{"compound": "Cd4BeO5", "space_group": "Pca21", "method": "r2SCAN", "net spin moment [μB/atom]": 0.0}
{"compound": "SnNbSe4", "space_group": "P-1", "method": "r2SCAN+rVV10", "net spin moment [μB/atom]": 0.0}
{"compound": "KRb2I2", "space_group": "No. 156", "method": "rev-vdW-DF2", "net spin moment [μB/atom]": 0.0}
{"compound": "Si5O6N4H4", "space_group": "No. 82", "method": "r2SCAN+rVV10", "net spin moment [μB/atom]": 0.0}
{"compound": "Fe3CoMgKO8", "space_group": "No. 143", "method": "HSE06", "net spin moment [μB/atom]": 1.4}
{"compound": "ScRuSi", "space_group": "P-62m", "method": "r2SCAN", "net spin moment [μB/atom]": 0.0}
{"compound": "ZrY2GeSe6", "space_group": "No. 166", "method": "r2SCAN+rVV10", "net spin moment [μB/atom]": 0.0}
{"compound": "berlinite-type boron orthophosphate", "method": "HSE06", "net spin moment [μB/atom]": 0.0}